* polar orthorhombic (Pca21) HfO2 with In on 6.25% of the cation sites and compensating vacancies on 1.56% of the O sites, (111) film at -2% biaxial strain, one quasi-random Hf30In2O63 cell: r2SCAN+rVV10 effective coordination number around In 6.2, average length of bonds to In 2.168 Å, effective coordination number around Hf 6.7, average length of bonds to Hf 2.115 Å, effective coordination number around O 3.4, average length of bonds to O 2.117 Å
* H interstitial near the Al₂O₃/Al₀.₂₅Ga₀.₇₅N(0001) interface, 3.8 Å into amorphous Al₂O₃ from interface 1, Ga face (0001) of Al₀.₂₅Ga₀.₇₅N against Al₂O₃, bonded to 1 O at charge +1 and to 2 Al at charge -1: HSE (remark: one site in one model) total spin moment in charge state -1 0.00 μ_B, distance from the H atom to its nearest bonded neighbor, Al, in the -1 charge state 1.599 Å, IAO-based partial atomic charge on H at total charge -1 -0.28 e